When Zn3Pb5Se4Te4 [Cm] is calculated with DFT-r2SCAN, the mean distance d_avg of the 4 nearest atoms from the Pb site is 3.083 Å.
We ran DFT-r2SCAN on Pb4Si7C [Pm] and found that its mean distance d_avg of the 4 nearest atoms from the Pb site is 2.937 Å.
When Ca4Ni4Pb [C2/m] is calculated with DFT-r2SCAN, the mean distance d_avg of the 4 nearest atoms from the Pb site is 2.643 Å.
When Pb2Zn4SSe5 [Cm] is calculated with DFT-HSE06, the mean distance d_avg of the 4 nearest atoms from the Pb site is 2.927 Å.
When Pb3Zn2Te5 [Cm] is calculated with DFT-PBEsol, the mean distance d_avg of the 4 nearest atoms from the Pb site is 3.137 Å.